Simulation summary

We ran DFT-LDA on CaZnAsI (space group R-3m) and found that its formation energy is -1.18 eV atom⁻¹.
When strontium magnesium lead nitride (SrMg3PbN4) (space group P1) (Cm ordering, 36% unlike pairs) is calculated with GGA-PBEsol (remark: doubtful: it relaxed to a cell whose proportions differ from the given one's by over 8%), the calculated band-gap energy is 0.37 eV.